DFT results

Formula  Symmetry  System  Method  Remark  Result
monoclinic KMnS2  C2/c, no. 15  uniaxial ε_[100] = +1.6%, ε_⊥ = 0  DFT (PBE)  -  net magnetic moment 0.50 μB/atom
hexagonal C6La  P63/mmc, no. 194  -  PBE+D3(BJ)  doubtful: it includes the strain energy of another functional's geometry  formation energy -0.19 eV/atom
orthorhombic Al2Ga2InN7Sc2  Imm2, no. 44  -  DFT (PBEsol)  -  formation energy -0.87 eV/atom
hexagonal N2W  P63/mmc, no. 194  -  DFT (PBE)  -  lowest optical phonon at the zone centre (negative if imaginary) 120.8 cm⁻¹; mean electronic relative permittivity 14.04; long-wavelength refractive index (mean over directions) 3.747
orthorhombic GeSi5  Imm2, no. 44  at p = 2 GPa  DFT (PBEsol)  -  longest distance from Ge to its first shell of neighbours 2.383 Å; change in volume -2.105 %
trigonal HfMoN3Ti  P3m1, no. 156  (11-20) in-plane biaxial strain of -1.5%  DFT (PBEsol)  -  density of states within about 0.2 eV of the Fermi level 0.482 states/eV per atom; energy relative to the unstrained cell 7.443 meV/atom; mean in-plane stress, positive in tension -7.400 GPa
alpha-H2NNa  -  -  PBEsol+D3(BJ)  -  mean electron effective mass 0.40 m_e
Ta2W3N5  P-6m2  -  TPSS  -  density of states within about 0.2 eV of the Fermi level 0.352 states/eV per atom